Computed values

ScZr₂AlN (#123) by r2SCAN -> N 2p electron count per atom (filled states) 4.1, N 2p-band center vs. E_F (occupied states) -5.04 eV
Pd₂Pt₂Au₃ (#12) by r2SCAN -> optical reflectivity R at 450 nm 59 %, optical reflectivity R at 550 nm 65 %, optical reflectivity R at 633 nm 68 %, optical reflectivity R at 650 nm 69 %